| compound | space group | case | theory | result |
|---|---|---|---|---|
| 1T-HfS₂ | - | -0.75% isotropic strain within the (0001) plane | DFT (LDA) | elastic strain energy 1.517 meV/atom; ⟨σ_∥⟩ (tension positive) -1.366 GPa |
| SnGeSi | C2/m | -1.6% biaxial strain in the (100) plane | DFT (r2SCAN) | elastic strain energy 6.196 meV/atom; ⟨σ_∥⟩ (tension positive) -2.478 GPa |
| IrSbP | P21/c | +3% biaxial strain in the (001) plane | DFT (r2SCAN) | elastic strain energy 37.33 meV/atom; ⟨σ_∥⟩ (tension positive) 10.04 GPa |
| Cd₅SSe₃Te | R3m, No. 160 | -1.2% uniaxial deformation along [112̄0] | DFT (PBEsol) | elastic strain energy 0.537 meV/atom; applied uniaxial stress (σ > 0 for tension) -0.501 GPa |
| stannite Cu₂ZnSiTe₄ | - | +2.4% isotropic strain within the (100) plane | PET-OMat-S+D3(BJ) (machine-learned potential) | elastic strain energy 6.169 meV/atom; ⟨σ_∥⟩ (tension positive) 1.580 GPa |
| GaBP₂ | P4̄m2, No. 115 | -0.5% uniaxial deformation along [001] | DFT (r2SCAN) | elastic strain energy 0.259 meV/atom; applied uniaxial stress (σ > 0 for tension) -1.005 GPa |
| cooperite (PtS) | - | +1% uniaxial deformation along [100] | DFT (r2SCAN) | elastic strain energy 0.954 meV/atom; applied uniaxial stress (σ > 0 for tension) 1.641 GPa |
| GeSi5N8 | F-43m | +1.6% uniaxial strain along [111] | DFT (r2SCAN) | elastic strain energy 4.926 meV/atom; applied uniaxial stress (σ > 0 for tension) 11.52 GPa |
| hexagonal NbB₂ | - | +0.8% isotropic strain within the (101̄0) plane | PET-OMAD-S (machine-learned potential) | elastic strain energy 1.907 meV/atom; ⟨σ_∥⟩ (tension positive) 4.133 GPa |
| Zn₂SeTe | P4̄m2, No. 115 | +1.5% [001] uniaxial strain, lateral dimensions fixed | DFT (LDA) | elastic strain energy 1.038 meV/atom; applied uniaxial stress (σ > 0 for tension) 1.266 GPa |
| Si₂N₂O | Cmc2₁, No. 36 | -0.5% uniaxial deformation along [001] | PET-OMat-S (machine-learned potential) | elastic strain energy 0.294 meV/atom; applied uniaxial stress (σ > 0 for tension) -1.545 GPa |
| RuIn₃ | P4₂/mnm, No. 136 | -1.2% isotropic strain within the (110) plane | DFT (PBEsol) | elastic strain energy 3.641 meV/atom; ⟨σ_∥⟩ (tension positive) -2.241 GPa |